antiperovskite Mn4N [Pm-3m], at 6 GPa by HSE06 -> total magnetic moment per atom 3.06 μB per atom; vs lab value: Mn4N (Pm-3m) at ambient pressure: saturation moment per atom 0.192 μB (0 K)